{"formula": "Tb2PtAl6Si4", "sg": "R-3m", "xc": "r2SCAN meta-GGA", "ħΩ_p [eV]": 4.0, "root mean square electron velocity on the Fermi surface [×10⁶ m/s]": 0.75, "total DOS at the Fermi level (both spins) [per eV per atom]": 0.21, "λ": 0.23, "electron–phonon transport coupling constant λtr": 0.23, "phonon energy at which the cumulative transport electron-phonon coupling reaches half its total [meV]": 22}
{"formula": "ScCu2 intermetallic", "sg": "I4/mmm", "xc": "r2SCAN meta-GGA", "ħΩ_p [eV]": 4.7, "root mean square electron velocity on the Fermi surface [×10⁶ m/s]": 0.58, "total DOS at the Fermi level (both spins) [per eV per atom]": 0.37, "λ": 0.23, "electron–phonon transport coupling constant λtr": 0.25, "phonon energy at which the cumulative transport electron-phonon coupling reaches half its total [meV]": 15}
{"formula": "MgPdPt4Sb (magnesium palladium platinum antimonide)", "sg": "P4/mmm", "xc": "r2SCAN meta-GGA", "plasma frequency along the a axis [eV]": 4.8, "plasma frequency ωp along c [eV]": 4.8}
{"formula": "Y2Ga6Al", "sg": "P-3m1", "xc": "r2SCAN meta-GGA", "ħΩ_p [eV]": 4.7, "root mean square electron velocity on the Fermi surface [×10⁶ m/s]": 0.77, "total DOS at the Fermi level (both spins) [per eV per atom]": 0.27, "λ": 0.43, "electron–phonon transport coupling constant λtr": 0.43, "phonon energy at which the cumulative transport electron-phonon coupling reaches half its total [meV]": 13}
{"formula": "Nb8Ge (niobium germanide)", "sg": "Fmmm", "xc": "r2SCAN meta-GGA", "ħΩ_p [eV]": 3.6, "root mean square electron velocity on the Fermi surface [×10⁶ m/s]": 0.34, "electron–phonon coupling-weighted log-average phonon energy ħω_log [meV]": 14, "λ-weighted rms phonon frequency √⟨ω²⟩ [meV]": 17, "λ⟨ω²⟩ [meV²]": 230, "energy below which phonons contribute 50% of the EPC constant λ [meV]": 15}
{"formula": "S1 Sc6 Te2", "sg": "C2/m", "xc": "PBEsol + SOC", "ħΩ_p [eV]": 2.3, "root mean square electron velocity on the Fermi surface [×10⁶ m/s]": 0.25, "electron–phonon coupling-weighted log-average phonon energy ħω_log [meV]": 17, "λ-weighted rms phonon frequency √⟨ω²⟩ [meV]": 21, "λ⟨ω²⟩ [meV²]": 120, "energy below which phonons contribute 50% of the EPC constant λ [meV]": 19}
{"formula": "Pd5ZnSe (palladium zinc selenide)", "sg": "P4/mmm", "xc": "r2SCAN meta-GGA", "plasma frequency along the a axis [eV]": 2.6, "plasma frequency ωp along c [eV]": 3.6}
{"formula": "LaOsSi3 (lanthanum osmium silicide)", "sg": "I4mm", "xc": "PBEsol + SOC", "ħΩ_p [eV]": 3.9, "root mean square electron velocity on the Fermi surface [×10⁶ m/s]": 0.50, "electron–phonon coupling-weighted log-average phonon energy ħω_log [meV]": 21, "λ-weighted rms phonon frequency √⟨ω²⟩ [meV]": 26, "λ⟨ω²⟩ [meV²]": 310, "energy below which phonons contribute 50% of the EPC constant λ [meV]": 21}